Computed values

r²SCAN molecular dynamics gives the recoil ejection of S from the surface of initially bare m-HfO<sub>2</sub>(-111) in which O has been exchanged for S, 3.1 per nm² (individual trajectory of sulfur recoiling perpendicularly outward from the very top of the slab, initial kinetic energy 7.964 eV, 2 S–Hf bonds to the surface, 0 K, 1.31 nm² cell) a gain in potential energy (at 95.75 fs) of 6.74 eV.